Computed values

SmMoO4Cl (C2/m), neutral Mo vacancy, Mo-rich chemical potentials by r2SCAN -> net magnetic moment change without the 4f contribution 0.0 Bohr magnetons